First-principles data

BaGeTeO6 (P312, No. 149) / r2SCAN meta-GGA / high-frequency relative permittivity 3.24 / lowest Γ-point optical vibrational wavenumber 93 cm-1 / highest Γ-point phonon frequency including LO–TO splitting 739 cm-1 / lowest polar transverse optical phonon frequency ωTO 93 cm-1 / static birefringence 0.463